DFT results

2H-molybdenum disulphide, F–H defect pair (F_{S}–H_{i}), 2H polytype, at the measured lattice, charge -1, Cs symmetry, atom: the defect's F, with 1 H and 1 Mo as neighbours
functional: DFT-r2SCAN
bond angle H-F-Mo: 91 degrees